Simulation summary

We ran HSE on tetragonal VWTaO6 (space group P42nm) (remark: not the ground state) and found that its max. atomic spin moment ms is 2.137 Bohr magnetons. When monoclinic MnHgSeTe (space group Cm) is calculated with DFT-LDA, the max. atomic spin moment ms is 4.005 Bohr magnetons. We ran GGA-PBEsol on NaCeS2 (space group R-3m) (on the lattice of NaCeSe2) and found that its max. atomic spin moment ms is 0.939 Bohr magnetons. We ran DFT-LDA on NaRuF6 (space group R-3) (+0.5% biaxial strain in the (0001) plane) and found that its max. atomic spin moment ms is 2.030 Bohr magnetons. We ran TASK on trigonal NaFeO6I (space group P312) and found that its max. atomic spin moment ms is 3.562 Bohr magnetons. When triclinic MnSnF6 (space group P-1) (cell parameters taken from CuSnF6) is calculated with SCAN+rVV10, the max. atomic spin moment ms is 4.615 Bohr magnetons. We ran HSE on rhombohedral NaLi2MoF6 (space group R-3) ([0001] axis strained by +3%, remaining dimensions unchanged) and found that its max. atomic spin moment ms is 2.021 Bohr magnetons, its strain energy is 3.251 meV/atom and its tension-positive uniaxial stress is 2.729 GPa. When orthorhombic Mn2SnS4 (space group Cmmm) (applied [010]–[100] shear of +0.75%) is calculated with r²SCAN, the max. atomic spin moment ms is 4.428 Bohr magnetons, the strain energy is 0.138 meV/atom and the τ_shear is 0.293 GPa. We ran HSE on rhombohedral Na3CrH6 (space group R-3) and found that its max. atomic spin moment ms is 2.360 Bohr magnetons. When rhombohedral NiPtBr6 (space group R-3) is calculated with GGA-PBEsol (remark: not the ground state), the max. atomic spin moment ms is 1.172 Bohr magnetons. We ran DFT-LDA on MoGaOBr4 (space group C2) and found that its max. atomic spin moment ms is 0.840 Bohr magnetons. When rhombohedral TiV2MoO6 (space group R3) ((11-20)-plane biaxial strain: -1.2%) is calculated with HSE (remark: doubtful), the max. atomic spin moment ms is 2.275 Bohr magnetons.